DFT results

| formula | system | theory | remark | +1/0 CTL with respect to the VBM of Ge [eV] | 0/-1 CTL with respect to the VBM of Ge [eV] |
|---|---|---|---|---|---|
| H interstitial near the Ge(110) interface with GeO2 | 2.4 Å into the Ge from interface 2, bonded to 2 Ge at charge +1, bonded to 1 Ge at charge -1 | HISS | one site in one model; a metastable level in HSE06; the same calculation in HSE06 missed its lab check | 0.93 | 0.33 |